* CaEu(OH)2I2 (space group Cm): DFT-HSE06 calculated least direct gap 2.91 eV, calculated band gap with spin-orbit coupling 2.57 eV
* orthorhombic AgS₄ScTi (space group Imma, no. 74): DFT-HSE06 calculated least direct gap 0.64 eV, calculated band gap with spin-orbit coupling 0.63 eV, calculated least direct gap with spin-orbit coupling 0.63 eV
* monoclinic KO₆Ti₂Y (space group C2/c, no. 15): DFT-r2SCAN calculated least direct gap 4.62 eV
* orthorhombic Ag₂Br₄CsTl (space group I222, no. 23): DFT-HSE06 calculated least direct gap 3.79 eV, calculated band gap with spin-orbit coupling 3.06 eV, calculated least direct gap with spin-orbit coupling 3.42 eV
* monoclinic ordered Hg₀.₅Cd₀.₅CO₃ (space group C2/c, no. 15): DFT-HSE06 calculated least direct gap 3.51 eV, calculated band gap with spin-orbit coupling 3.18 eV, calculated least direct gap with spin-orbit coupling 3.49 eV
* monoclinic F₆NbZn (space group C2/m, no. 12): DFT-HSE06 calculated least direct gap 2.36 eV
* monoclinic BCl₁₈Rb₄Zr₆ (space group C2/m, no. 12): DFT-HSE06 calculated least direct gap 0.66 eV
* Rb2V3Cl8 (space group C2/m): DFT-HSE06 calculated least direct gap 4.18 eV
* monoclinic Ce₃N₂Sb₂ (space group C2/m, no. 12): DFT-r2SCAN calculated least direct gap 0.28 eV, calculated band gap with spin-orbit coupling 0.19 eV
* trigonal Br₆CeLiSn (space group P3̄1c, no. 163): DFT-HSE06 calculated least direct gap 3.72 eV
* tetragonal ordered Rb₂Se₀.₈S₀.₂ (space group I4/m, no. 87): DFT-HSE06 calculated least direct gap 2.80 eV, calculated band gap with spin-orbit coupling 2.70 eV
* Rb2PbGeCl6 (space group P1): DFT-HSE06 calculated least direct gap 2.37 eV, calculated band gap with spin-orbit coupling 1.77 eV, calculated least direct gap with spin-orbit coupling 1.77 eV
* tetragonal CaLi₂NpS₄ (space group I4̄m2, no. 119): DFT-HSE06 calculated least direct gap 2.35 eV
* monoclinic BiK (space group P2₁/c, no. 14): DFT-HSE06 calculated least direct gap 0.85 eV, calculated band gap with spin-orbit coupling 0.54 eV, calculated least direct gap with spin-orbit coupling 0.58 eV
* monoclinic Br₄CaPu (space group C2/m, no. 12): DFT-HSE06 calculated least direct gap 1.11 eV
* Ti2Rh2BiSb (space group Pm): DFT-HSE06 calculated least direct gap 1.35 eV, calculated band gap with spin-orbit coupling 1.28 eV, calculated least direct gap with spin-orbit coupling 1.28 eV